At the r²SCAN+rVV10 level, rhombohedral AlSiTe (R-3m) (remark: without LO-TO splitting) shows a highest-frequency Γ mode without LO–TO splitting of 487 cm-1.
At the DFT-PBEsol level, tetragonal CsHgF (P4/nmm) (remark: without LO-TO splitting) shows a highest-frequency Γ mode without LO–TO splitting of 141 cm-1.
According to DFT-HSE06, HgNi (Pm-3m) (-2.25% biaxial strain in the (001) plane) (remark: without LO-TO splitting) has a highest-frequency Γ mode without LO–TO splitting of 187 cm-1.
According to DFT-r2SCAN, B2 TiRu (Pm-3m) (+6.75% shear strain between [001] and [110]) (remark: without LO-TO splitting) has a highest-frequency Γ mode without LO–TO splitting of 248 cm-1.
At the HSE06+D3(BJ) level, monoclinic SiAs (C2/m) (at 3 GPa) (remark: without LO-TO splitting) shows a highest-frequency Γ mode without LO–TO splitting of 553 cm-1.
At the SevenNet-0 (machine-learned potential) level, tetragonal FeInAl<sub>2</sub> (I4/mmm) (remark: without LO-TO splitting) shows a highest-frequency Γ mode without LO–TO splitting of 275 cm-1.
According to PET-MAD-S 1.6+D3(BJ) (machine-learned potential), monoclinic GeSiCSn (Cc) (at 10 GPa) (remark: without LO-TO splitting) has a highest-frequency Γ mode without LO–TO splitting of 812 cm-1.
At the DFT-PBEsol level, monoclinic Mg<sub>5</sub>CdO<sub>6</sub> (P2/m) (remark: without LO-TO splitting) shows a highest-frequency Γ mode without LO–TO splitting of 621 cm-1.
At the DFT (LDA) level, L10 MnNi (P4/mmm) (remark: without LO-TO splitting) shows a highest-frequency Γ mode without LO–TO splitting of 265 cm-1.
At the DFT-r2SCAN level, monoclinic Cu<sub>2</sub>CdSiSTe<sub>2</sub>Se (Cm) (+2.4% shear strain between [100] and [010]) (remark: without LO-TO splitting) shows a highest-frequency Γ mode without LO–TO splitting of 435 cm-1.
At the DFT-PBEsol level, K2Li2SnTe4 (Fmm2) (remark: without LO-TO splitting) shows a highest-frequency Γ mode without LO–TO splitting of 373 cm-1.
At the DFT-PBEsol level, orthorhombic YScSi<sub>2</sub> (Amm2) (on the lattice of YScGe2) (remark: without LO-TO splitting) shows a highest-frequency Γ mode without LO–TO splitting of 338 cm-1.